Simulation summary

Cs₂K₂ZnSb₂ (R3̄m)
functional: SevenNet-0 (machine-learned potential)
elastic tensor component C44: 4.60 GPa
Hill-averaged Poisson ratio: 0.229
polycrystalline longitudinal sound velocity: 2.053 km s⁻¹
S-wave velocity of the polycrystalline material: 1.218 km s⁻¹
Debye temperature from elastic constants: 108.8 K

BeZnGe₂As₄ (I4̄2m)
functional: DFT (PBEsol)
elastic tensor component C44: 57.24 GPa
Hill-averaged Poisson ratio: 0.241
polycrystalline longitudinal sound velocity: 5.062 km s⁻¹
S-wave velocity of the polycrystalline material: 2.957 km s⁻¹
Debye temperature from elastic constants: 354.6 K

Ru5Co7 (P-6m2)
functional: PET-OMat-S (machine-learned potential)
elastic tensor component C44: 104.2 GPa
Hill-averaged Poisson ratio: 0.267

CoCu₂ (I4/mmm)
functional: SevenNet-l3i5 (machine-learned potential)
elastic tensor component C44: 88.52 GPa
Hill-averaged Poisson ratio: 0.372

Nb2RuCo3 (P63/mmc)
functional: PET-OMat-S (machine-learned potential)
elastic tensor component C44: 69.74 GPa
Hill-averaged Poisson ratio: 0.325
polycrystalline longitudinal sound velocity: 5.901 km s⁻¹
S-wave velocity of the polycrystalline material: 3.003 km s⁻¹
Debye temperature from elastic constants: 422.1 K

La₂NiCuGe₂ (P6̄m2)
functional: SevenNet-l3i5 (machine-learned potential)
elastic tensor component C44: 31.48 GPa
Hill-averaged Poisson ratio: 0.351
polycrystalline longitudinal sound velocity: 4.077 km s⁻¹
S-wave velocity of the polycrystalline material: 1.954 km s⁻¹
Debye temperature from elastic constants: 234.6 K

BaMoFeP₂ (I4̄m2)
functional: SevenNet-l3i5 (machine-learned potential)
elastic tensor component C44: 27.40 GPa
Hill-averaged Poisson ratio: 0.328
polycrystalline longitudinal sound velocity: 4.301 km s⁻¹
S-wave velocity of the polycrystalline material: 2.177 km s⁻¹
Debye temperature from elastic constants: 265.5 K

TiNbAlN (P-6m2)
functional: SevenNet-l3i5 (machine-learned potential)
elastic tensor component C44: 74.06 GPa
Hill-averaged Poisson ratio: 0.314
polycrystalline longitudinal sound velocity: 7.122 km s⁻¹
S-wave velocity of the polycrystalline material: 3.707 km s⁻¹
Debye temperature from elastic constants: 513.0 K

SrPtPdO₆ (P312)
functional: SevenNet-0 (machine-learned potential)
elastic tensor component C44: 30.39 GPa
Hill-averaged Poisson ratio: 0.358
polycrystalline longitudinal sound velocity: 4.561 km s⁻¹
S-wave velocity of the polycrystalline material: 2.143 km s⁻¹
Debye temperature from elastic constants: 294.5 K

Sc₃Rh₂Al (P4/mmm)
functional: PET-OMAD-S (machine-learned potential)
elastic tensor component C44: 59.06 GPa
Hill-averaged Poisson ratio: 0.351

ordered Cd₀.₂Mg₀.₈O (I4̄)
functional: MACE-MPA-0 (machine-learned potential)
elastic tensor component C44: 63.33 GPa
highest Γ-point phonon frequency of the simulation cell: 494.5 1/cm
Hill-averaged Poisson ratio: 0.320
polycrystalline longitudinal sound velocity: 6.415 km s⁻¹
S-wave velocity of the polycrystalline material: 3.304 km s⁻¹
Debye temperature from elastic constants: 468.2 K

NiCuAl₄ (P3̄m1)
functional: EAM (force field)
remark: doubtful: it relaxed to a cell whose proportions differ from the given one's by over 8%
elastic tensor component C44: 33.47 GPa
Hill-averaged Poisson ratio: 0.329
polycrystalline longitudinal sound velocity: 5.743 km s⁻¹
S-wave velocity of the polycrystalline material: 2.900 km s⁻¹
Debye temperature from elastic constants: 392.5 K